Formula & Space group & Theory & Remark & net magnetization [μ_B/atom] \\
\hline
Ir7Be4Si3 & R-3m & r²SCAN & - & 0.00 \\
BaGeO$_{9}$Si$_{3}$ & P-6c2 & r²SCAN & - & 0.00 \\
Zr3Fe & I-42m & PBEsol & - & 0.00 \\
V2Ru & I4/mmm & r²SCAN & - & 0.00 \\
Ru2DyCaSi2 & P4/nmm, #129 & r²SCAN & 4f moments left out & 0.00 \\
Pt$_{8}$Sn$_{5}$Th$_{10}$ & Fmm2 & r²SCAN & the magnetic order is undecided & 0.02 \\
Rh3GaAs2 & P21/m & r²SCAN+rVV10 & - & 0.00 \\
B$_{6}$O$_{12}$U & P-1 & r²SCAN & - & 0.00 \\